Calculations on Hf2Sn3S4Se6 in P3m1 with HSE06+D3(BJ) yield a calculated lowest direct band-gap energy E_dir of 1.768 eV.
Calculations on cubic Ag2HfSO6 in Fm-3m, no. 225 (pressurized to 5 GPa) with r2SCANh yield a calculated lowest direct band-gap energy E_dir of 4.165 eV.
Calculations on C7H11NO4 in P21 with DD-r2SCANH yield a calculated lowest direct band-gap energy E_dir of 8.628 eV.
With hybrid DFT (HSE06), we obtain for tetragonal BaCdAsF in P4/nmm, no. 129 (under uniaxial strain of +1.5% in the [001] direction, other dimensions fixed) a calculated lowest direct band-gap energy E_dir of 1.733 eV and a harmonic average of the effective mass of holes over crystal directions of 0.415 m0.
With B3LYP, we obtain for orthorhombic MgPb2ZnTe4 in Pmm2, no. 25 a calculated lowest direct band-gap energy E_dir of 1.686 eV.
Calculations on orthorhombic KLaHf2O6 in Amm2, no. 38 (pressurized to 2.5 GPa) with HSE06@PBE yield a calculated lowest direct band-gap energy E_dir of 5.649 eV.
Calculations on Cd3ZnS2Te2 in P3m1 with hybrid DFT (HSE06) yield a calculated lowest direct band-gap energy E_dir of 1.050 eV.
Calculations on orthorhombic ScGeNO2 in Imma, no. 74 with TM yield a calculated lowest direct band-gap energy E_dir of 1.229 eV.
Calculations on trigonal HgZn5Se2Te4 in P3m1, no. 156 with GW (G0W0@r2SCAN) yield a calculated lowest direct band-gap energy E_dir of 0.796 eV.
Calculations on C2H6O6 in P21/c (at 6 GPa) with DFT (LDA) yield a calculated lowest direct band-gap energy E_dir of 3.744 eV.
With HSE06+D3(BJ), we obtain for monoclinic C28H20N2O2S2 in P2_1/c, no. 14 (pressurized to 1 GPa) a calculated lowest direct band-gap energy E_dir of 1.919 eV.
With HSE12s, we obtain for La3FeGaS7 in P63 (no spin) a calculated lowest direct band-gap energy E_dir of 3.655 eV.
Calculations on an isolated sheet of ScGeBiTe4 (under an in-plane biaxial strain of +0.75%) with hybrid DFT (HSE06) yield a calculated lowest direct band-gap energy E_dir of 1.250 eV, a harmonic average of the effective mass of holes over crystal directions of 0.443 m0, a strain-induced change in total energy of 0.787 meV per atom and an average in-plane stress σ2D (+ tensile, − compressive) of 0.843 N/m.
Calculations on monoclinic Ge7Se6Te in C2/m, no. 12 with LAK yield a calculated lowest direct band-gap energy E_dir of 0.187 eV.
Calculations on rhombohedral CsClF6 in R-3, no. 148 with hybrid DFT (HSE06) yield a calculated lowest direct band-gap energy E_dir of 4.757 eV and a median of the energy distribution of optical transitions of 8.967 eV.
Calculations on tetragonal Cd2SiTe4 in I-42m, no. 121 with DD-r2SCANH yield a calculated lowest direct band-gap energy E_dir of 2.530 eV.
With GLLB-SC, we obtain for tetragonal SrPbZn2Cl8 in I-4, no. 82 a calculated lowest direct band-gap energy E_dir of 6.743 eV.
Calculations on orthorhombic Cd5ZnSTe5 in Pmm2, no. 25 with hybrid DFT (HSE06) yield a calculated lowest direct band-gap energy E_dir of 1.494 eV and a median of the energy distribution of optical transitions of 5.384 eV.
Calculations on rhombohedral CaLi4P2 in R-3m, no. 166 with PBEsol+D3(BJ) yield a calculated lowest direct band-gap energy E_dir of 1.976 eV.
Calculations on trigonal Sn2S3Se in P3m1, no. 156 ((0001) in-plane biaxial strain of +2%) with HSE06@PBE yield a calculated lowest direct band-gap energy E_dir of 1.874 eV.
Calculations on rhombohedral In3ScO6 in R-3, no. 148 (at the lattice parameters of Y3ScO6) with DFT-PBEsol yield a calculated lowest direct band-gap energy E_dir of 1.648 eV.
Calculations on K2PbSnGeTe4 in Cm with CAM-B3LYP yield a calculated lowest direct band-gap energy E_dir of 4.020 eV and a median of the energy distribution of optical transitions of 6.592 eV.
With DD-RSH-CAM, we obtain for orthorhombic elemental chlorine in Cmce, no. 64 a calculated lowest direct band-gap energy E_dir of 6.620 eV.
With HSE06+D3, we obtain for LaFCl2 in R3m (+0.5% uniaxial strain along [1-100]) (remark: doubtful: two programs disagree under rev-vdW-DF2) a calculated lowest direct band-gap energy E_dir of 6.193 eV.
With MVS, we obtain for Bi2O3 in P-421c (+0.5% biaxial strain in the (001) plane) a calculated lowest direct band-gap energy E_dir of 2.332 eV. When unstrained Bi2O3 (β, tetragonal, P-421c) is measured, the band gap is 2.58 eV.
With hybrid DFT (HSE06), we obtain for Fe4Si3Ge3 in C222 a calculated lowest direct band-gap energy E_dir of 0.756 eV.
With r2SCAN+D4, we obtain for monoclinic C10H24P2O4 in C2/m, no. 12 a calculated lowest direct band-gap energy E_dir of 3.823 eV.
With DFT (LDA), we obtain for trigonal Ba3CaHf2Se8 in P-3m1, no. 164 a calculated lowest direct band-gap energy E_dir of 1.724 eV.
With HSE12s, we obtain for orthorhombic tin dibromide in Pnma, no. 62 a calculated lowest direct band-gap energy E_dir of 3.130 eV. When it is measured, the band gap is 3.4 eV.
Calculations on monoclinic Ge2Sb2Se5 in Cm, no. 8 (+1% axial strain in the [100] direction) with hybrid DFT (HSE06) (remark: doubtful: the cells may differ in a second way, such as a distortion that only some of them made, so their differences needn't come from the stated change) yield a calculated lowest direct band-gap energy E_dir of 0.315 eV.
With HSE06+D3(BJ), we obtain for trigonal PoAsBr in P3m1, no. 156 a calculated lowest direct band-gap energy E_dir of 0.408 eV and a harmonic average of the effective mass of holes over crystal directions of 0.214 m0.
With HSE06+D3, we obtain for AsOF in Cc (+2% biaxial strain in the (100) plane) a calculated lowest direct band-gap energy E_dir of 5.641 eV and a harmonic average of the effective mass of holes over crystal directions of 1.646 m0.